Relaxed structures from a DFT study of Ga on Hf's site near the interface of amorphous HfO2 on amorphous InGa3Zn2O8

They can include metastable forms and reference structures, such as a clean host or a free molecule. Learned potentials proposed many of the starting structures, and made any amorphous part.

A periodic cell (Ga61Hf79In20O320Zn40, charge -1), relaxed in HSE06:
520
Lattice="11 11 0 -11 11 0 0 0 25.96" pbc="T T T"
O -4.752 8.387 0.01
O 6.173 8.482 0.054
Ga 0.872 15.763 0.112
Ga 0.861 4.859 0.169
O 0.683 1.355 0.405
Ga -9.21 9.356 0.55
Ga 1.708 9.476 0.476
O 4.19 11.011 0.516
O 0.661 12.42 0.512
O 4.461 5.8 0.729
O -6.737 10.991 0.667
O 4.502 16.737 0.724
O -0.754 5.852 0.939
O 0.436 8.138 0.857
O -7.576 8.454 0.89
O 3.319 8.509 0.863
Zn 4.711 12.87 0.924
O -0.746 16.828 0.913
O 0.447 19.109 0.853
Zn -6.245 12.898 0.982
In -1.213 2.449 1.131
In -1.22 13.459 1.128
O -3.308 9.991 1.279
O 7.755 9.962 1.271
Zn 7.297 11.851 1.632
O 1.817 16.489 1.593
O 1.793 5.522 1.658
O -3.835 5.843 1.704
Zn -3.706 11.875 1.684
O -3.84 16.859 1.688
Zn -3.946 7.971 1.775
Zn 7.041 7.978 1.773
In -1.239 9.81 1.834
In -1.196 20.788 1.815
Ga 4.439 9.8 1.962
O -9.938 10.367 1.953
O 1.007 10.386 1.979
Zn -5.331 15.606 2.039
Zn 5.681 15.555 2.046
Ga -6.515 9.774 2.091
O -4.806 13.637 2.136
O 6.186 13.606 2.122
Ga 0.482 6.794 2.248
Ga -9.581 12.283 2.156
Ga 1.416 12.31 2.217
O -7.841 13.032 2.202
O 3.164 13.042 2.212
Ga 0.516 17.74 2.216
O -2.025 18.768 2.344
O 0.598 3.026 2.413
In 3.432 6.785 2.416
O -2.025 7.794 2.355
In 3.464 17.755 2.415
Ga -2.121 5.62 2.53
O 9.379 11.842 2.471
O -1.675 11.871 2.483
O 0.598 14.059 2.466
O -2.104 14.75 2.545
Ga -2.116 16.638 2.509
O -2.093 3.731 2.566
Zn 2.603 3.851 2.7
Zn 2.591 14.857 2.705
O 5.162 8.091 2.823
O -5.796 8.077 2.85
O 5.764 11.038 2.893
O -5.236 11.056 2.983
O 1.73 18.818 3.111
O 1.701 7.835 3.159
O 4.205 4.922 3.356
O 3.337 10.193 3.403
O 4.212 15.922 3.364
O -0.42 5.803 3.538
O -7.659 10.152 3.488
O -0.409 16.821 3.534
Zn -3.479 13.924 3.587
Zn 7.517 13.877 3.579
Ga -9.49 9.622 3.721
Ga 1.528 9.646 3.704
Zn -6.95 12.006 3.711
Zn 4.08 12.014 3.689
Ga 0.144 4.081 3.89
Ga 0.147 15.106 3.93
O -0.756 9.647 3.995
O -0.696 20.612 3.966
O -9.83 11.743 4.087
O 1.157 11.759 4.111
O -2.82 6.05 4.3
O -2.808 17.03 4.298
Ga 6.726 10.632 4.389
In -1.99 7.967 4.498
Ga -4.271 10.647 4.468
In -0.933 11.793 4.507
In 10.082 11.777 4.49
In -1.965 18.944 4.479
O 1.879 4.284 4.573
O 7.066 8.869 4.627
O 1.887 15.316 4.594
Ga -5.594 7.864 4.708
Ga 5.404 7.87 4.671
O -3.947 8.879 4.693
O 3.464 6.903 4.88
O 8.012 11.927 4.913
O 3.483 17.92 4.886
O -0.75 2.953 5.035
O -2.984 11.937 4.967
Ga 3.45 5.06 5.146
O -0.768 13.975 5.054
O -4.399 14.563 5.1
O 6.603 14.56 5.084
Ga 3.464 16.076 5.157
O 3.689 12.942 5.278
O -7.32 12.951 5.288
Ga -3.788 5.187 5.548
O 1.608 9.307 5.566
Ga -3.792 16.195 5.552
O 1.593 20.274 5.578
O -5.109 6.431 5.717
O 5.895 6.448 5.695
O 5.847 11.211 5.911
O -5.149 11.229 5.981
In -9.104 12.242 6.016
In 1.902 12.258 6.025
Ga 2.743 8.024 6.117
Ga 2.755 19.024 6.14
Zn -5.938 13.904 6.169
Zn 5.062 13.908 6.157
O 4.555 8.69 6.319
O -6.438 8.686 6.359
O -1.296 18.896 6.446
O -1.284 7.9 6.452
O -0.21 0.315 6.554
O -0.208 11.329 6.571
Zn -0.001 9.329 6.66
Ga 7.41 12.06 6.719
Zn -0.006 20.313 6.677
Ga -0.553 3.396 6.797
O 4.07 4.536 6.824
Ga -3.572 12.086 6.769
Ga -0.564 14.393 6.82
O 4.076 15.531 6.831
Ga -6.272 10.372 7.118
Ga 4.726 10.377 7.074
O 1.044 2.626 7.32
O -0.458 5.142 7.282
O -3.056 5.179 7.268
O 1.048 13.643 7.327
O -0.472 16.141 7.303
O -3.068 16.186 7.275
Zn -5.347 7.229 7.413
Zn 5.645 7.24 7.392
O -7.989 10.992 7.386
O 3.019 11.004 7.383
O 6.317 13.293 7.55
O -1.91 2.332 7.569
Ga -1.876 6.603 7.61
O -4.687 13.315 7.578
O -1.917 13.326 7.596
Ga -1.887 17.608 7.615
O 2.04 7.428 7.704
O 2.045 18.412 7.715
O -2.709 10.758 7.803
O 8.291 10.757 7.766
O -3.603 7.638 8.233
O 7.386 7.645 8.225
Ga -1.1 11.642 8.205
Ga 9.888 11.657 8.179
Zn 0.924 5.894 8.269
Zn 0.92 16.887 8.282
O -5.234 10.387 8.617
O 5.772 10.399 8.566
In -3.316 3.589 8.662
O 0.409 9.798 8.659
In -3.321 14.605 8.682
O 0.408 20.784 8.657
Ga 4.206 4.67 8.757
Ga 7.432 9.415 8.837
Ga 4.216 15.663 8.764
O -6.457 6.648 8.893
O 4.54 6.663 8.877
Ga -3.558 9.405 8.857
Ga -8.809 10.327 8.9
Ga 2.196 10.341 8.897
Zn 1.779 2.646 9.02
Zn 1.777 13.66 9.031
O -0.802 6.886 9.206
Zn -5.535 12.544 9.191
Zn 5.474 12.512 9.166
O -7.232 13.879 9.152
O 3.773 13.873 9.154
O -0.812 17.892 9.213
Ga 2.847 7.391 9.438
O 6.019 15.629 9.549
Ga 2.848 18.38 9.452
O 2.372 5.463 9.589
O -7.55 9.169 9.584
O 3.448 9.178 9.588
O -4.997 15.64 9.551
O 2.364 16.458 9.603
Ga -0.273 8.682 10.007
O -9.052 11.768 9.971
O 1.953 11.779 9.973
O -1.101 11.982 10.037
O 9.897 11.982 10.016
Ga -0.286 19.681 10.006
O -2.048 9.307 10.126
O 8.936 9.321 10.111
O 7.172 13.049 10.084
O -3.83 13.062 10.107
In -4.672 6.633 10.185
In 6.315 6.644 10.176
O -2.133 4.15 10.434
O -2.144 15.161 10.449
O -4.571 8.828 10.482
O 6.413 8.841 10.467
O 1.337 7.821 10.599
O 1.332 18.821 10.603
Ga -1.444 5.856 10.672
Ga -6.135 9.885 10.663
Ga 4.85 9.876 10.687
Ga -1.453 16.865 10.683
O 1.136 3.143 10.762
O -6.184 11.705 10.772
O 4.827 11.693 10.763
O 1.114 14.15 10.766
Ga -2.693 11.943 11.019
Ga 8.307 11.937 11.005
Zn -10.529 11.435 11.122
Zn 0.483 11.448 11.136
O -2.852 6.846 11.168
In -7.697 12.998 11.208
In 3.323 12.994 11.203
O -2.864 17.86 11.159
Ga 1.849 4.81 11.396
Ga 1.838 15.806 11.41
Zn -3.747 14.482 11.58
Zn 7.254 14.476 11.557
O 3.536 4.02 11.7
O -0.022 5.316 11.685
Ga -3.043 8.806 11.675
Ga 7.944 8.811 11.665
O 3.528 15.014 11.7
O -0.036 16.324 11.703
O 0.079 20.591 11.845
O -5.901 6.66 11.866
O 5.101 6.664 11.869
O 0.102 9.599 11.853
In -0.705 3.14 12.037
In -0.709 14.147 12.056
O -3.3 10.688 12.209
O 7.689 10.688 12.199
O -6.472 9.369 12.377
O 4.522 9.364 12.398
Ga 4.732 5.053 12.537
Ga 1.14 8.032 12.492
O -2.622 13.103 12.508
O 8.38 13.099 12.489
Ga 4.729 16.048 12.528
Ga 1.134 19.029 12.492
O 0.006 1.283 12.812
O 2.111 6.316 12.817
O 0.007 12.291 12.826
O 2.105 17.315 12.821
O -8.168 11.953 12.932
O 2.831 11.952 12.924
O -4.772 15.111 12.993
O 6.217 15.089 12.971
Zn 5.702 8.048 13.194
Zn -5.301 8.054 13.181
O 1.278 3.71 13.346
O 1.279 14.719 13.348
O -0.402 7.401 13.4
O -3.394 8.24 13.359
O 7.607 8.247 13.355
O -0.403 18.406 13.421
Zn -0.593 10.416 13.472
Zn 10.399 10.411 13.466
Zn -7.536 10.217 13.623
Zn 3.456 10.223 13.635
O -1.288 4.197 13.805
O -1.287 15.196 13.833
Hf 0.258 5.517 13.867
Hf 0.254 16.52 13.886
O 2.114 19.613 14.048
Hf 1.574 1.932 14.11
O 2.113 8.61 14.058
Hf -3.569 11.8 14.101
Hf 7.424 11.79 14.088
Hf 1.587 12.941 14.112
O 4.304 5.242 14.381
O 4.305 16.242 14.371
Zn -2.074 7.458 14.526
Zn -2.072 18.478 14.532
Hf 3.185 6.926 14.718
O -2.056 10.682 14.73
O 8.937 10.673 14.724
O -5.255 13.026 14.734
O 5.745 13.008 14.719
Hf 3.185 17.926 14.709
O -6.073 7.939 14.96
O 4.933 7.927 14.973
Hf 5.732 15.001 15.048
O -10.461 10.783 15.06
O 0.552 10.789 15.064
Hf -5.261 15.016 15.068
O -4.865 10.615 15.27
O 6.144 10.601 15.271
O -2.509 13.126 15.347
O 8.488 13.122 15.328
O 1.664 5.68 15.361
O 1.666 16.687 15.371
O -7.693 10.577 15.521
O 3.307 10.577 15.53
O -7.961 13.438 15.506
O 3.055 13.439 15.502
O -3.673 5.04 15.579
O -0.92 5.94 15.607
O -3.667 16.041 15.621
O -0.914 16.937 15.633
O 0.416 2.177 15.767
Hf -1.865 4.08 15.802
O 0.431 13.187 15.769
Hf -1.855 15.081 15.837
O -3.039 7.89 16.149
Hf -1.034 11.845 16.112
Hf 9.95 11.837 16.108
Hf -6.393 11.979 16.12
Hf 4.626 11.967 16.128
Hf -9.417 9.451 16.16
Hf 1.586 9.45 16.166
O -3.027 18.88 16.163
Hf 6.175 8.841 16.439
Hf -4.831 8.853 16.428
O 2.719 7.673 16.607
O 2.722 18.683 16.598
O 0.004 8.101 16.706
O 0.007 19.103 16.722
O -0.042 4.11 17.049
O 5.419 14.938 17.031
Hf 0.678 6.192 17.073
O -5.593 14.952 17.056
O -0.031 15.104 17.075
Hf 0.683 17.19 17.093
Hf 1.829 2.981 17.158
Hf 1.851 13.98 17.162
O -5.512 7.177 17.544
O -0.876 10.377 17.498
O 10.104 10.376 17.507
O 5.498 7.18 17.573
O -5.058 12.202 17.62
O 5.981 12.201 17.611
O -2.554 4.272 17.709
Hf -1.862 8.491 17.739
O -2.546 15.27 17.75
Hf -4.151 5.612 17.802
Hf -4.147 16.604 17.837
Hf -1.858 19.476 17.761
O -1.467 1.835 17.876
O -6.055 9.698 17.917
O -3.509 9.689 17.895
O 4.944 9.713 17.901
O 7.495 9.669 17.906
O -8.838 10.1 17.889
O 2.185 10.063 17.906
O -1.448 12.83 17.884
O -7.507 12.872 17.895
O 3.527 12.861 17.884
O 2.171 4.825 18.006
O 2.186 15.83 18.006
Hf -7.311 8.067 18.442
Hf 3.684 8.09 18.461
O 1.046 1.768 18.562
O 1.095 12.759 18.557
O -2.76 6.842 18.672
O -2.76 17.833 18.71
Hf -5.73 13.825 18.82
Hf 5.301 13.823 18.811
Hf -0.941 3.651 18.901
O -0.245 5.764 18.901
Hf -0.924 14.64 18.931
O -0.246 16.756 18.925
O 1.667 7.526 19.01
O 1.664 18.506 18.992
Hf -4.596 10.925 19.217
Hf 6.423 10.921 19.214
Hf 10.09 11.429 19.248
Hf -0.924 11.411 19.26
Hf -8.325 11.492 19.326
Hf 2.705 11.482 19.321
O 6.082 15.758 19.413
O -0.869 8.429 19.536
O -4.881 15.722 19.462
O -0.864 19.407 19.561
O 3.838 6.43 19.666
O 3.841 17.43 19.662
O -4.091 13.083 19.807
O 6.937 13.092 19.814
Hf 1.776 5.631 19.916
Hf 1.786 16.613 19.922
O -6.377 11.932 19.988
O 4.661 11.918 19.974
O -7.731 9.411 20.09
O 3.29 9.43 20.116
O -2.643 10.8 20.107
O 8.383 10.798 20.11
O -10.214 10.77 20.166
O 0.791 10.785 20.167
O 0.729 3.9 20.315
O -2.137 4.528 20.264
O 0.764 14.882 20.304
O -2.104 15.515 20.336
Hf -1.547 6.505 20.441
O -1.079 13.066 20.436
O 4.219 14.415 20.441
O -1.125 2.083 20.455
Hf 0.943 8.78 20.538
O -6.798 14.444 20.46
Hf -1.537 17.496 20.481
Hf 0.962 19.761 20.526
O -4.865 9.742 20.915
O 6.157 9.714 20.881
O -8.643 12.607 21.134
Hf 4.709 5.342 21.215
O 2.422 12.543 21.158
Hf 4.738 16.3 21.174
O 0.398 6.785 21.262
O -2.948 7.683 21.319
Hf -3.467 14.302 21.277
Hf 7.621 14.259 21.297
O 0.412 17.764 21.279
O -2.933 18.677 21.36
Hf 0.56 2.3 21.54
Hf 0.618 13.247 21.518
O 2.639 5.594 21.742
O 2.671 16.582 21.741
Hf -2.891 9.632 21.802
Hf 8.094 9.625 21.788
Hf -6.621 9.043 21.865
Hf 4.373 9.094 21.921
O -0.738 9.464 21.908
O -0.697 20.45 21.925
O -4.367 4.905 21.972
O -5.723 7.171 21.999
Hf -6.806 13.019 22.025
Hf 4.261 12.967 22.029
O -4.39 15.955 22.007
O 5.234 7.204 22.06
O 2.288 19.417 22.136
O 2.271 8.445 22.15
O -1.872 5.719 22.482
O -6.764 10.964 22.529
O -4.805 13.183 22.521
O 6.274 13.174 22.535
O 4.443 10.992 22.551
O -1.876 16.751 22.599
O -2.256 2.806 22.929
Hf -3.782 6.68 22.939
O -2.323 13.772 22.867
O 4.224 14.926 22.907
O -6.783 14.993 22.925
Hf -3.796 17.711 22.997
O 0.506 3.484 23.129
Hf 1.604 6.776 23.066
O 0.578 14.412 23.11
Hf 1.632 17.745 23.072
O 0.428 0.947 23.244
O 0.337 11.946 23.172
O -3.881 8.72 23.447
O 7.03 8.777 23.413
O -2.381 10.746 23.485
O 8.695 10.694 23.477
Hf -0.301 21.134 23.733
Hf -1.312 4.376 23.848
Hf -0.354 10.138 23.767
Hf -1.249 15.24 23.769
O 0.283 8.172 23.945
O -6.747 8.917 24.011
O -7.83 12.704 24.027
O 0.363 19.184 23.975
O 4.158 9.081 24.095
O 3.282 12.551 24.112
O 3.079 6.396 24.39
Hf -3.904 13.262 24.418
Hf 7.147 13.254 24.433
O 3.081 17.323 24.416
O 0.298 5.791 24.516
O -5.229 5.966 24.45
O 5.76 6.036 24.493
Ga 4.322 10.948 24.509
O 0.292 16.759 24.488
Hf -7.075 10.855 24.561
Hf 1.282 2.187 24.679
O -2.576 6.687 24.73
O -4.934 11.345 24.719
Hf 1.371 12.905 24.695
Hf 4.144 4.549 24.802
O 6.211 11.342 24.764
Hf 4.111 15.447 24.777
O -2.668 17.95 24.825
O 1.401 10.454 24.945
O -2.975 15.056 24.904
O -2.964 4.018 24.99
O -9.088 10.29 24.951
Hf -3.538 9.93 25.11
Hf 7.538 9.863 25.114
Hf -6.387 7.439 25.339
Hf 4.546 7.566 25.33
Hf -0.838 7.366 25.397
O 5.451 14.039 25.409
O -5.58 14.061 25.42
O 2.325 14.712 25.434
Hf -0.811 18.334 25.377
O -0.318 3.497 25.531
O 2.338 3.841 25.468
O -1.461 9.399 25.485
O -0.351 14.447 25.49
O -1.347 20.444 25.486
Zn -3.8 5.536 25.793
Zn -3.753 16.565 25.775
O -2.789 12.423 25.905
O 8.283 12.424 25.921
